Computed values

* ZrCu<sub>4</sub>Al<sub>8</sub> (space group I4/mmm, No. 139): DFT-r2SCAN crystallographic density D<sub>x</sub> 4.96 g cm⁻³, formation energy with respect to competing phases 26 meV/atom, cohesive energy 4.14 eV atom⁻¹, density of states at the Fermi level 0.27 per eV per atom